Crystal & Case & Theory & Remark & C_Q(¹⁷O) [MHz] \\
\hline
a-InGaZnO$_4$ & O atom (bonded to 2 In and 1 Ga; 2.53 Å from the defect) at an O vacancy (charge +2; the missing O was bonded to 3 In and 1 Zn; nearest metals Zn at 1.7 Å, In at 2.2 Å, In at 2.3 Å, Ga at 3.1 Å and Ga at 3.3 Å) & HSE06 on r2SCAN geometries & such values missed their lab check; a learned potential made the glass; includes a lasting rearrangement of the glass & 5.62 \\